r2SCAN+U shifted to the HSE06 gap gives VH2P3O10 in P21/c an onset of direct absorption at 1 per μm of 3.53 eV, a calculated onset above band gap of 0.15 eV, an onset of direct absorption at 10 per μm of 5.61 eV, a direct absorption at 589 nm of 0.00 per μm and an efficiency of an ideal solar cell 0.5 μm thick by direct absorption of 0.9 %. r2SCAN+U shifted to the HSE06 gap predicts that K2NaUCl6 in P21/c has an onset of direct absorption at 1 per μm of 3.30 eV, a calculated onset above band gap of 0.04 eV, an onset of direct absorption at 10 per μm of 3.46 eV, a direct absorption at 589 nm of 0.00 per μm and an efficiency of an ideal solar cell 0.5 μm thick by direct absorption of 1.9 %. r2SCAN shifted to the HSE06 gap gives BiZn2SbO6 in R3 an onset of direct absorption at 1 per μm of 3.95 eV, a calculated onset above band gap of 0.40 eV, an onset of direct absorption at 10 per μm of 4.41 eV, a direct absorption at 589 nm of 0.00 per μm and an efficiency of an ideal solar cell 0.5 μm thick by direct absorption of 0.0 %. r2SCAN+rVV10 shifted to the HSE06 gap gives Zn2(O2)F4 in C2/m an onset of direct absorption at 1 per μm of 4.80 eV, a calculated onset above band gap of 0.19 eV, an onset of direct absorption at 10 per μm of 5.13 eV, a direct absorption at 589 nm of 0.00 per μm and an efficiency of an ideal solar cell 0.5 μm thick by direct absorption of 0.0 %.